Simulation summary

## WC (space group P$\bar{6}$m2, #187), isolated 0.71 nm thick (0001) slab, thickness 5 atomic layers, two W-terminated surfaces, plus an ordered top-side H adlayer, areal density 6.8 at./nm², T = 300 K, I ∥ [1$\bar{1}$00]
r2SCAN results
remark: not checked against measurements
ballistic conductance per unit width for a Fermi level shift of -0.2 eV: 5.08 G₀/nm
ballistic conductance per unit width for a Fermi level shift of -0.1 eV: 5.79 G₀/nm
ballistic conductance per unit width for a Fermi level shift of +0.1 eV: 5.83 G₀/nm
ballistic conductance per unit width for a Fermi level shift of +0.2 eV: 5.28 G₀/nm

## Cu (space group Fm$\bar{3}$m, #225), isolated 1.07 nm thick (100) slab, 6 layers of atoms, upper face decorated with ordered nitrogen adatoms (7.8 nm⁻²), J ∥ [011], T = 300 K
PBEsol on rescaled r2SCAN geometries results
remark: not checked against measurements
ballistic conductance normalised to width: 9.39 G₀/nm
area-normalized ballistic conductance: 0.681 ×10¹⁵ S/m²
ballistic conductance per unit area normalised by its bulk value: 0.575
bulk-normalized conductivity (CRTA, same τ as bulk): 0.459
fraction of the adsorbate-free film's ballistic conductance along the same lattice direction: 0.595